First-principles data

When monoclinic SnSi3O8 (C2) (+4.5% biaxial strain in the (001) plane, other dimensions held) is calculated with rigid-ion Morse (force field) (remark: doubtful: the cells may differ in a second way, such as a distortion that only some of them made, so their differences needn't come from the stated change), the E_strain is 5.787 meV atom⁻¹.
We ran r²SCAN on monoclinic Ca3Sr2BaO6 (C2) and found that its CBM effective mass is 0.46 mₑ.
We ran PBEsol on PbHg4S5 (I4/mmm) (on the lattice of PbCd4S5) and found that its average DOS within approximately ±0.2 eV of the Fermi level is 0.311 states/eV per atom.
When cubic cadmium(II) selenide (Fm-3m) (+1.5% uniaxial strain along [001]) is calculated with PBEsol, the average DOS within approximately ±0.2 eV of the Fermi level is 0.300 states/eV per atom, the Fermi-surface average of vF is 4.229 10⁵ m/s, the E_strain is 1.235 meV atom⁻¹ and the uniaxial stress (+ tensile, − compressive) is 1.325 GPa.
When β-germanium(IV) nitride (P63/m) (+2% biaxial strain in the (11-20) plane) is calculated with HSE06, the theoretical Eg (direct) is 3.579 eV, the harmonic mean of the directional hole effective masses is 1.524 mₑ, the E_strain is 10.91 meV atom⁻¹ and the mean biaxial stress (tension positive) is 7.158 GPa.
When Sn2S3Se (Pm) is calculated with r2SCAN+D3(BJ), the volume is 23.8 Å3/atom.
When corundum-type indium sesquioxide (-4.5% uniaxial strain along [1-100]) is calculated with BLYP, the CBM effective mass is 0.16 mₑ. When unstrained In2O3 (cubic, Ia-3) is measured, the electron mass is 0.3 m_e.
We ran evGW0@PBEsol on Rb2MgIBr3 (Immm) (at 3 GPa) and found that its theoretical Eg (direct) is 6.431 eV.
When rhombohedral RhMgCa2O6 (R-3) is calculated with PBEsol (remark: not the ground state), the net magnetization is 0.00 μB/atom.
When CuInSn (F-43m) is calculated with RPA@r2SCAN, the enthalpy of formation is -0.02 eV per atom.
We ran r2SCAN+D3(BJ) on triclinic C8H6BrN3O2 (P-1) and found that its lowest optical-branch frequency at the BZ center (negative for an imaginary mode) is 43.23 cm⁻¹.
We ran r²SCAN on rhombohedral PbMo3Nb3Ge (R3) and found that its volume is 17.0 Å3/atom.
When Y2TeS (P63/mmc) is calculated with HSE06, the lowest optical-branch frequency at the BZ center (negative for an imaginary mode) is 77.08 cm⁻¹.
When V3Co4Ge2Si2 (Immm) is calculated with MACE-MPA-0 (machine-learned potential), the enthalpy of formation is -0.36 eV per atom.
We ran rev-vdW-DF2 on Ge2SeTe (P21/m) (+1.12% shear strain between [100] and [010]) and found that its E_strain is 0.534 meV atom⁻¹ and its shear stress component is 0.595 GPa.
When SnGeSi4N8 (Pm) is calculated with GFN1-xTB (tight binding), the harmonic mean of the directional hole effective masses is 2.423 mₑ.